First-principles data

a Ga vacancy near the interface of SiO2 on GaN(1-100), 1.5 Å into the GaN from interface 2, at a site bonded to 4 N by hybrid DFT (HSE06) (remark: one site in one model; the defect moves or rebonds away from this site; this method missed its lab check) -> thermodynamic charge transition level ε(+3/+1) referenced to the GaN valence band maximum 0.73 eV, (+3/+1) charge transition level below the CBM of GaN 2.48 eV, (+3/+1) charge transition level above the VBM of amorphous SiO₂ 2.01 eV, (+3/+1) charge transition level below the CBM of amorphous SiO₂ 5.47 eV, thermodynamic charge transition level ε(+1/0) referenced to the GaN valence band maximum 0.90 eV, (+1/0) charge transition level below the CBM of GaN 2.31 eV
N vacancy near the interface of Si₃N₄ on polar GaN surfaces, 1.8 Å into amorphous Si₃N₄ from interface 2 (N face, (0001̄), of GaN), site bonded to 3 Si by HISS (remark: one site in one model; the same calculation in HSE06 missed its lab check) -> thermodynamic charge transition level ε(+3/+2) referenced to the GaN valence band maximum 1.32 eV, thermodynamic charge transition level ε(+2/+1) referenced to the GaN valence band maximum 2.12 eV, thermodynamic charge transition level ε(+1/-1) referenced to the GaN valence band maximum 2.63 eV
Ga vacancy near the interface of an Al₂SiO₅ layer on a GaN(0001) substrate, 1.5-Å depth in GaN relative to interface 2, (0001̄) (N-polar) GaN face adjoining Al₂SiO₅, bonded to 4 N atoms by HISS (remark: one site in one model; a metastable level in HSE06; the defect moves or rebonds away from this site; the same calculation in HSE06 missed its lab check) -> thermodynamic charge transition level ε(+2/-1) referenced to the GaN valence band maximum 2.10 eV, thermodynamic charge transition level ε(+1/0) referenced to the GaN valence band maximum 2.17 eV
near-interface H interstitial at HfO₂ on GaN(0001), 1.2 Å into the GaN from interface 1, the Ga face, (0001), of GaN against HfO2, bonded to 1 N at charge +1, bonded to 1 Ga + 1 Hf at charge -1 by TASK (remark: one site in one model; a metastable level in HSE06; includes a wider rearrangement of the stack; the H stays a proton, with its electrons on the stack's own atoms; the same calculation in HSE06 missed its lab check) -> thermodynamic charge transition level ε(+1/0) referenced to the GaN valence band maximum 2.56 eV
V_Ga + 3 H near the Al₂O₃/GaN(0001) interface, depth 0.8 Å in the GaN, Ga-polar (0001) face against Al₂O₃, interface 1 by HISS (remark: one site in one model; a metastable level in HSE06; the defect moves or rebonds away from this site; includes a wider rearrangement of the stack; an unsure charge correction; the same calculation in HSE06 missed its lab check) -> thermodynamic charge transition level ε(+4/+3) referenced to the GaN valence band maximum 1.49 eV